Computed values

Task: estimate the r²SCAN+rVV10 result for polar orthorhombic (Pca21) HfO2 with Al on 6.25% of the cation sites and Ta on 6.25% of the cation sites (clamped to the polar phase's (001) plane at +2% biaxial strain, in its own lowest orientation, one quasi-random Hf28Al2Ta2O64 cell).
Answer: effective coordination number (ECN) of Al 5.8, mean Al bond length 1.967 Å, effective coordination number (ECN) of Hf 6.4, mean Hf bond length 2.125 Å, effective coordination number (ECN) of Ta 6.1 and mean Ta bond length 2.025 Å

Task: estimate the r²SCAN+rVV10 result for layered hexagonal (held flat) Al0.75Sc0.25N with Mg on 4.17% of the cation sites and Hf on 4.17% of the cation sites (stress-free, one quasi-random Al32Sc12Hf2Mg2N48 cell).
Answer: effective coordination number (ECN) of Al 4.5, mean Al bond length 1.971 Å, effective coordination number (ECN) of Hf 4.8, mean Hf bond length 2.076 Å, effective coordination number (ECN) of Sc 4.9 and mean Sc bond length 2.110 Å

Task: estimate the r²SCAN+rVV10 result for layered hexagonal (held flat) AlN with Zn on 4.17% of the cation sites and O on 4.17% of the anion sites (stress-free, one quasi-random Al46Zn2N46O2 cell).
Answer: effective coordination number (ECN) of Al 4.7, mean Al bond length 1.942 Å, effective coordination number (ECN) of Zn 4.8, mean Zn bond length 2.060 Å, effective coordination number (ECN) of N 4.7 and mean N bond length 1.945 Å

Task: estimate the r²SCAN+rVV10 result for h-BN-like AlN with 8.33% Y substitution on the cation sublattice, layers constrained to be planar (in-plane lattice fixed to that of wurtzite (0001) at +2% biaxial strain, one Al44Y4N48 special quasirandom structure).
Answer: effective coordination number (ECN) of Al 3.8, mean Al bond length 1.880 Å, effective coordination number (ECN) of Y 4.7, mean Y bond length 2.169 Å, effective coordination number (ECN) of N 3.7 and mean N bond length 1.887 Å